Calculated properties

1. a-InGaZnO₄, In atom (neighbours O at 2.02, 2.07, 2.08 and 2.18 Å; nearest metal Ga at 2.98 Å; 1.85 Å from the defect) at an O vacancy with one H 4.1 Å away (charge 0; as H on metal; the missing O was bonded to 2 In, 1 Ga and 1 Zn; the metals nearest to the vacant site are In at 1.9 Å, In at 2.1 Å, Zn at 2.2 Å, Ga at 3.3 Å and Ga at 3.4 Å): DFT (r2SCAN) (remark: a learned potential made the glass; it may ionize in a larger cell; this form is never the stable one in HSE06) net s spin on the atom (in its PAW sphere) 0.013 electrons, net p spin on the atom (in its PAW sphere) 0.016 electrons, net d spin on the atom (in its PAW sphere) 0.012 electrons